crystal; space group; system; method; remark; surface energy σ [J m⁻²]
lanthanum yttrium phosphide (LaYP2); R-3m; (11-20)-oriented surface, 10.2 Å film; DFT-LDA; doubtful: it includes the strain energy of another functional's geometry; 1.53
intermetallic AuCu(110) slab; Pm-3m; 10.8 Å film; WC; doubtful: it includes the strain energy of another functional's geometry; 1.26